Computed values

## TiGeSi [F222], -1% (001) biaxial strain
PBEsol results
lattice constant a: 4.828 Å
cell length b: 8.279 Å
lattice parameter c: 8.650 Å
volumetric mass density: 5.708 g/cm^3
average nearest-neighbor distance: 2.568 Å
minimum first-shell coordination distance d_min of Si: 2.566 Å